{"compound": "N dangling bond plus added H (two Si back-bonds) near the Si3N4/GaN polar-face interfaces", "system": "2.5 Å into the amorphous Si3N4 from interface 2, the N face, (000-1), of GaN against Si3N4", "method": "r²SCAN", "remark": "one site in one model; a lower structure may be missing; not checked against measurements", "hydrogen binding energy relative to the interstitial 1.8 Å inside amorphous Si3N4, with the Fermi level at the middle of the GaN band gap (positive if bound) [eV]": 0.06, "EB for H relative to H_i 1.8 Å into a-Si3N4 (EF at GaN CBM, EB > 0 bound) [eV]": 0.40}